Computed values

PBE run on tetragonal FeAsP in P4₁2₁2, #92 finished: formation enthalpy = -0.01 eV atom⁻¹